Simulation summary

When Cr7 Ru1 (I4/mmm) is calculated with DFT (PBEsol), the formation energy from the elements is 0.06 eV per atom.

When Al5 Co2 Cu2 Pt1 (C2/m) is calculated with r2SCAN meta-GGA, the formation energy from the elements is -0.47 eV per atom.

We ran HSE06 hybrid DFT on Au5 Mg2 P2 (P4/mmm) and found that its formation energy from the elements is -0.15 eV per atom.

When Ni1 Se2 (P63/mmc) is calculated with rVV10, the formation energy from the elements is -0.09 eV per atom. Experiment gives Ni1 Se2 (Pa-3) a formation enthalpy of -26 kcal/mol, or -0.376 eV/atom (298 K).

We ran r2SCAN+D3(BJ) on Pt2 Se4 Te2 Zr1 (Cm) and found that its formation energy from the elements is -0.72 eV per atom.

We ran r2SCAN meta-GGA on F6 K2 Sn1 (Fm-3m) and found that its formation energy from the elements is -2.94 eV per atom.

We ran HSE06 hybrid DFT on S6 Sn2 Zr1 (P-31m) (remark: doubtful: it includes the strain energy of another functional's geometry) and found that its formation energy from the elements is -0.77 eV per atom.

We ran r2SCAN+rVV10 on ordered Sn0.75Si0.25 (I-42d) (remark: doubtful: it includes the strain energy of another functional's geometry) and found that its formation energy from the elements is 0.24 eV per atom.

When MgZr2Pt4Zn (R-3m) (R-3m order with 50% unlike pairs) is calculated with r2SCAN+SOC (remark: doubtful: it includes the strain energy of another functional's geometry), the formation energy from the elements is -0.89 eV per atom.

We ran DFT-LDA on Au2AgCu2Zn2 (C2/m) (remark: doubtful: it includes the strain energy of another functional's geometry) and found that its formation energy from the elements is -0.11 eV per atom.

We ran r2SCAN meta-GGA on Ru1 W1 (Pmma) and found that its formation energy from the elements is 0.10 eV per atom.

When Ge1 Sc6 Se2 Te3 (C2/m) is calculated with HSE06 hybrid DFT, the formation energy from the elements is -1.45 eV per atom.